the vapor-phase conversion of GeCl4 and SiF4 into GeCl3F and SiClF3 by exchange of ligands was studied in ωB97X-D3(BJ), where its Ge-F distance (new bond in the first product) equals 1.71 Å, its Ge-F Mayer bond order (new bond in the first product) equals 1.02, its Hirshfeld charge on the Ge in the first product equals 0.49 e, its Si-Cl distance (new bond in the second product) equals 2.00 Å, its Si-Cl Mayer bond order (new bond in the second product) equals 1.28 and its Hirshfeld charge on the Si in the second product equals 0.59 e.